Computed values

Crystal & Symmetry & Method & ρλ product along the least favorable axis [×10⁻¹⁶ Ω m²] \\
\hline
La5Mg8Ge8 & C2/m & r2SCAN meta-GGA & 142 \\
Ba2Ag3Zn2 & Cmcm & r2SCAN meta-GGA & 30.2 \\
Sc4PdPt2Au & R-3m & r2SCAN meta-GGA & 11.1 \\
Ca3Y2ScTe6 & C2/m & r2SCAN+rVV10 & 33.9 \\
CaPd2P & Pnma & r2SCAN meta-GGA & 52.6 \\
La7Zn3N2 & Cmmm & r2SCAN meta-GGA & 30.8 \\
WRu3Ga2 & P4/mmm & r2SCAN meta-GGA & 32.1 \\
SrCaGa2 & Cmcm & r2SCAN meta-GGA & 47.0 \\
CoRh4Ir5 & P4/mmm & r2SCAN meta-GGA & 11.9 \\
Sc5Co2PdIn2 & P4/mbm & r2SCAN meta-GGA & 29.9 \\
Hf2ZrNi3PdAs4 & Pm & r2SCAN meta-GGA & 216 \\
BaCa3Rh & P1 & r2SCAN meta-GGA & 57.9 \\
BaMg6In2 & P4/mmm & r2SCAN meta-GGA & 18.0 \\
Sc4Ir2Ag & R-3m & r2SCAN meta-GGA & 14.7 \\
CrNi2Ir & I-4m2 & r2SCAN meta-GGA & 25.1 \\
La2Mg2Ru & C2/c & r2SCAN meta-GGA & 30.6 \\